First-principles data

Within MACE-MPA-0 (machine-learned potential), Pt2NiCu2Al5 (Cm) is found to have a formation energy from the elements of -0.62 eV/atom.
Within rMS-RPBEl, TaNbNiAl (F-43m) is found to have a formation energy from the elements of 0.04 eV/atom.
Within DFT (r2SCAN), V5MnFe4 (P4/mmm) (remark: doubtful) is found to have a formation energy from the elements of -0.10 eV/atom.
ZrPt8 (I4/mmm) was studied in OFR2 (remark: doubtful: it includes the strain energy of another functional's geometry), where its formation energy from the elements equals -0.52 eV/atom.
Within DFT (r2SCAN), La4AsSe2S (Fmmm) is found to have a formation energy from the elements of -2.23 eV/atom.
Within r²SCAN+D3(BJ), Ce2GeCl2 (P-3m1) is found to have a formation energy from the elements of -1.76 eV/atom.
Cr3B4 (Immm) was studied in MACE-MPA-0 (machine-learned potential), where its formation energy from the elements equals -0.47 eV/atom. Experiment gives it a formation enthalpy of -281.2 kJ/mol (orthorhombic, 298 K).
Sc4SbS2 (Cmcm) was studied in PET-OMAD-S (machine-learned potential), where its formation energy from the elements equals -1.52 eV/atom.